[PBEsol on HSE06 geometries] 4H-SiC, Cl replacing C (Cl_C), 4H polytype, charge +2, spin 1/2, on the hexagonal site of C, about Cs symmetry, nucleus: Cl with 4 Si at 2.26 to 2.50 Å, part of the defect, 2.5 Å from the atom with the most spin: CQ(³⁵Cl) = 12.3 MHz, site spin magnetisation (Voronoi-cell integration) = 0.021 electrons